First-principles data

| Compound | Space group | Functional | Shear modulus μ [GPa] | E-modulus [GPa] |
|---|---|---|---|---|
| monoclinic Pd$_6$Ag$_3$Te | C2/m, monoclinic | DFT (r2SCAN) | 33 | 93 |
| tetragonal Zn$_5$In$_2$Te$_8$ | I$\bar{4}$m2, tetragonal | r2SCAN+rVV10 | 21 | 54 |
| monoclinic Sc$_3$SbSe$_2$ | C2/c, monoclinic | DFT (PBEsol) | 45 | 114 |
| tetragonal FeIn$_3$ | P4$_2$/mnm, tetragonal | DFT (r2SCAN) | 28 | 74 |
| monoclinic Zn$_2$NiTa$_2$O$_8$ | C2/c, monoclinic | r2SCAN+U | 58 | 156 |
| monoclinic ZnSc$_6$S$_4$ | C2/m, monoclinic | DFT (r2SCAN) | 49 | 123 |
| Ba2Ge2Te5 | Pna21 | r2SCAN+rVV10 | 18 | 44 |
| rhombohedral NaInNb(PO$_4$)$_3$ | R$\bar{3}$, rhombohedral | DFT (r2SCAN) | 47 | 115 |
| tetragonal Mn$_3$Si | I4/mmm, tetragonal | DFT (r2SCAN) | 101 | 247 |
| YNb6Sn6 | P6/mmm | DFT (r2SCAN) | 81 | 201 |
| ZrCuSn | Pnma | DFT (r2SCAN) | 57 | 147 |
| FeTlO3 | No. 62 | r2SCAN+U | 72 | 192 |
| NaMn2Ge2 | I4/mmm | DFT (r2SCAN) | 31 | 78 |
| tetragonal Na$_2$HgSiTe$_4$ | I$\bar{4}$, tetragonal | DFT (r2SCAN) | 6 | 15 |
| triclinic CdSnGeAsP | P1, triclinic | DFT (r2SCAN) | 32 | 80 |
| orthorhombic Mg$_2$GeSe$_4$ | Pnma, orthorhombic | r2SCAN+rVV10 | 26 | 67 |